When a Cl atom (in ClF, which has no bond to the surface; bonded to F) of reacted ClF3 (split into ClF2 (on Hf) and F (on Hf)) on hydroxylated monoclinic HfO2(-111), with 2.3 terminal OH and 2.3 bridging OH per nm² (coverage 0.76 per nm²) is calculated with r2SCAN+rVV10 (remark: other products may be lower), the length of the Cl–F bond is 1.70 angstrom and the height h above the top non-H atom of the adsorbate-free slab is 1.3 angstrom.
We ran optB88-vdW//rev-vdW-DF2 on the surface reaction H2O* + I* ⟶ HI* + OH* on the Cu(111) slab (remark: not checked against measurements) and found that its surface reaction energy ΔE, each adsorbate in its own cell is 1.56 eV.
When the ligand-dissociation step Ir(CF3C(O)CC(CF3)O)* ⟶ Ir* + CF3C(O)CC(CF3)O* at the Ir(111) surface is calculated with harmonic transition-state theory on r2SCAN+rVV10//rev-vdW-DF2 (remark: the same calculation in rev-vdW-DF2 missed its lab check on barriers), the log10(k1/s⁻¹), forward step, T = 200 °C is 1.6, the log10(k1/s⁻¹), forward step, T = 300 °C is 3.6, the log10(k1/s⁻¹), forward step, T = 400 °C is 5.1 and the base-10 logarithm of the per-site reverse rate constant in s⁻¹ at 300 °C and unit coverages is 7.6.
When gaseous RuBr4 (name: ruthenium tetrabromide) is calculated with ωB97X-D3(BJ), the Ru Hirshfeld charge is 0.38 e and the Hirshfeld charge q(Br) per atom is -0.10 e.
We ran r2SCAN-D4/SMD//B3LYP-D4 with no outer waters and a literature proton hydration energy on the ionization equilibrium [B(OH)3] + H2O ⇌ H⁺ + [B(OH)4]⁻ in water (remark: the same calculation in ωB97M-V/SMD missed its lab check; the method's mean absolute error on like measurements is 4.0 log units) and found that its pK_a at 25 °C is 14.2.
When the reaction [C5H13O2Si]* + HfCl4 → Cl* + [C5H13O2Si]HfCl3* at a full inhibitor layer of trimethoxy(propyl)silane (bound by Si(nPr)(OMe)3 + H* → SiC5H13O2* + CH4O; 2.3 per nm²), less one molecule per cell, on hydroxylated m-ZrO2(-111) with 4.5 bridging OH/nm² (1.33 nm² cell) is calculated with ωB97M-V//r2SCAN+rVV10 (remark: not checked against measurements; other bonds change too), the reaction energy from the separated reactants to the adsorbed products is -1.54 eV.
When an isolated pair of neutral Ne and Ti atoms (lowest electronic state found) is calculated with scalar-relativistic r2SCAN, the energy spacing of the two most stable electronic configurations identified at an interatomic distance of 1.4 Å is 0.03 eV, the energy spacing of the two most stable electronic configurations identified at an interatomic distance of 1.5 Å is 0.04 eV, the energy spacing of the two most stable electronic configurations identified at an interatomic distance of 1.6 Å is 0.03 eV, the energy spacing of the two most stable electronic configurations identified at an interatomic distance of 1.8 Å is 0.14 eV, the energy spacing of the two most stable electronic configurations identified at an interatomic distance of 2 Å is 0.20 eV and the energy spacing of the two most stable electronic configurations identified at an interatomic distance of 2.2 Å is 0.16 eV.
When a neutral Ga atom interacting with a neutral Te atom in vacuum (lowest electronic state found, relative to the separate atoms) is calculated with scalar-relativistic CCSD(T) (remark: not checked against measurements), the E_int at R = 0.8 Å is 470.6 eV, the E_int at R = 0.9 Å is 285.9 eV, the E_int at R = 1 Å is 175.2 eV, the E_int at R = 1.1 Å is 109.6 eV, the E_int at R = 1.2 Å is 69.80 eV and the E_int at R = 1.3 Å is 44.92 eV.
When the reaction InCH3(g) → InCH3* (adsorption of a growth species) on clean GaP(001)-2×4 with mixed dimers (2.36 nm² cell) is calculated with r2SCAN+rVV10 (remark: a bond of the slab itself opens), the shortest bond from the adsorbed In to the surface's Ga is 2.61 Å.
When a single Ir adatom on α-cristobalite SiO2(101) with 4.9 single silanols per nm² (unreacted with the surface) is calculated with rev-vdW-DF2 (remark: the same calculation in r2SCAN+rVV10 missed its lab check; may include a change of the surface itself; rests on an intact structure that is metastable against reacting with the surface), the single-atom adsorption strength relative to the gas-phase atom (higher = more strongly bound) is 1.53 eV.
We ran LAK on r2SCAN geometries on an O atom (bonded to 1 In and 3 Zn; 3.26 Å from the defect) at an O vacancy (charge 0; the missing O was bonded to 1 In, 1 Ga and 1 Zn; nearest metals Ga at 1.4 Å, In at 1.8 Å, Zn at 2.5 Å, In at 3.5 Å and In at 3.5 Å) in a-In–Ga–Zn–O with cation ratio In:Ga:Zn = 1:1:4 (remark: such values missed their lab check; a learned potential made the glass; the sign means little, as η is near 1) and found that its electric quadrupole coupling constant C_Q of the O-17 nucleus is -1.45 MHz.
We ran r2SCAN ΔSCF on r2SCAN+rVV10 geometries on a C atom (bonded to H and 2 C, and to Ni of the surface; one of 2 alike) of intact adsorbed MgCp2 on bare NiSi(010), in the setting Pnma, whose b is the shortest axis (coverage 0.89 per nm²) (remark: not checked against measurements; the thin slab distorts; the surface is metastable, as it has a lower form; partly dissociated, with a bond stretched by over 18%; at best metastable, as a reacted form is lower) and found that its core-level C 1s binding-energy shift (relative to C bonded to H, 2 C and Mg in gaseous MgCp2, after adding the adsorbate-free surface's work function) is -1.03 eV, its initial-state part of the C 1s shift (relative to C bonded to H, 2 C and Mg in gaseous MgCp2, after adding the adsorbate-free surface's work function) is 1.61 eV and its final-state (screening) part of the C 1s shift (relative to C bonded to H, 2 C and Mg in gaseous MgCp2, after adding the adsorbate-free surface's work function) is -2.64 eV.